First-principles data

With r2SCAN meta-GGA, we obtain for monoclinic Ga2Ag3La [#12] a Drude plasma energy ħΩ_p of 3.90 eV, a square root of the mean-square Fermi velocity of 4.70 ×10⁵ m/s, a product of electrical resistivity ρ and carrier mean free path λ of 16.3 ×10⁻¹⁶ Ω m², a minimum plasma frequency of 3.26 eV, a plasma frequency along the direction where it is highest of 4.58 eV and a product of resistivity and electron mean free path along the most favourable axis of 11.7 ×10⁻¹⁶ Ω m².